Calculated properties

formula, space group, system, theory, remark, isotropic component of the ¹⁷⁷Hf hyperfine tensor [MHz], axial part (A∥ − A_iso)/2 of the ¹⁷⁷Hf hyperfine tensor [MHz]
HfO₂, Pca2₁, "defect pair of a Mg-for-Hf substitution and a Sc-for-Hf substitution, charge 0, spin 1/2, about C1 symmetry, nucleus: Hf with 7 O at 2.07 to 2.23 Å, 2.12 Å from the atom with the most spin", HSE06, "a lower, rearranged state exists; the electron may be partly the host's own; the isotropic part lacks core polarization", -19.9, -0.72